Computed values

1. orthorhombic MgSO$_4$ [Cmcm], at p = 5 GPa: r²SCAN50 calculated direct band gap 12.13 eV